DFT results

V_S carrying 2 extra H atoms near the amorphous HfO2/single-layer MoS2 interface, at a depth of 1.5 Å in single-layer MoS2 from interface 1 / HSE06+D3(BJ) (remark: one site in one model; the passivant doesn't stay bonded at the defect; its depth differs with its charge; not checked against measurements) / binding energy (positive if bound) relative to 2 separate atoms of interstitial H 0.2 Å into the amorphous HfO2 (Fermi level at the VBM of monolayer MoS2) -0.58 eV / binding energy (positive if bound) relative to 2 separate atoms of interstitial H 0.2 Å into the amorphous HfO2 (Fermi level at mid-gap of monolayer MoS2) -0.40 eV